formula & space group & case & method & remark & result \\
\hline
Pd2AgS3 & P-3m1 & point defect Cl_S, 1 out of 18 & HSE06 & - & calculated largest energy gap near the Fermi level 0.435 eV; calculated E_gap (HOMO-LUMO) 0.000 eV \\
NiBi2O6 & Pnnm & point defect Ni_i^{0}, 36-atom cell, chemical potentials of the pure elements & PBEsol & doubtful & E_f 0.0 eV \\
MnFeNiGa & F-43m & (110) facet, 8.0 Å thick film & HSE06 & doubtful: it includes the strain energy of another functional's geometry & surface energy per unit area 0.8 J/m² \\
Sc2Zr3Zn2 & R3m & (11-20) facet, 7.2 Å thick film & HSE06 & doubtful: it includes the strain energy of another functional's geometry & surface energy per unit area 1.6 J/m² \\
La5Pd2Au & I4/mcm & neutral La vacancy (14-fold site), 32-atom cell & r2SCAN & - & average outward relaxation of the first-neighbor shell around the defect -0.097 Å; maximum host-atom displacement 0.287 Å \\
Al5P2Sb3 & R3m & - & PBEsol & - & calculated minimum direct band gap 0.315 eV \\
WTi2VC4 & P-1 & - & r2SCAN & - & lattice constant a 3.026 Å; b-axis lattice constant 5.235 Å; c-axis lattice parameter 5.273 Å \\
Au8AgZn6 & R-3 & (10-11) facet, 11.9 Å thick film & LDA & doubtful: it includes the strain energy of another functional's geometry & surface energy per unit area 1.0 J/m² \\